Computed values

Experiment gives CaTiSiO5 (C2/c) a bulk modulus of 131.4 GPa (titanite structure, A2/a, isothermal, high-pressure phase, fit to data above 3.6 GPa, K' fixed at 4, high-pressure X-ray diffraction). When titanite (calcium titanosilicate) in C2/c, monoclinic is calculated with DFT-r2SCAN, the highest mode slope is 5.8 cm-1/GPa, the highest mode Gruneisen parameter is 0.77, the least Gruneisen parameter of modes from 50 cm-1 is -2.1 and the bulk modulus is 132 GPa.
When Fe$_2$LaP$_2$ in I4/mmm, tetragonal is calculated with DFT-r2SCAN, the mean linear thermal expansion at 300 K is 11.1 ppm/K, the mean linear thermal expansion from 300 to 1000 K is 11.8 ppm/K, the fully quasi harmonic thermal expansion at 300 K is 11.6 ppm/K, the electrons part of thermal expansion is -0.1 ppm/K, the mean Gruneisen parameter at 300 K is 1.36 and the thermal pressure at 300 K is 3.0 MPa/K.
We ran r2SCAN + spin-orbit coupling on conduction electrons in N$_2$SSr$_4$ in Cmcm, orthorhombic (remark: The undoped crystal's own electrons and holes change the coefficient by 10 μV/K or more up to 10¹⁸ per cm³ at 900 K, and the second set's often at heavier doping and lower temperature too. Those values hang on the gap, and on giving electrons and holes the same relaxation time. r2SCAN usually makes a gap too narrow. HSE06 gives these bands a gap of 1.32 eV) and found that its Seebeck coefficient at 300 K (doping 1e+18 per cm³) is -350 μV/K, its Seebeck coefficient at 300 K (doping 1e+19 per cm³) is -167 μV/K and its Seebeck coefficient at 300 K (doping 1e+20 per cm³) is -53 μV/K.
When potassium hexahydroxostannate(IV) (K$_2$Sn(OH)$_6$) in R-3, rhombohedral is calculated with DFT-r2SCAN, the rms displacement at 298 K (K, c) is 0.127 Å, the rms displacement at 298 K (K, perpendicular to c) is 0.141 Å, the rms displacement at 298 K (Sn, c) is 0.101 Å, the rms displacement at 298 K (Sn, perpendicular to c) is 0.095 Å, the rms displacement at 298 K (O, c) is 0.127 Å and the rms displacement at 298 K (O, perpendicular to c) is 0.119 Å.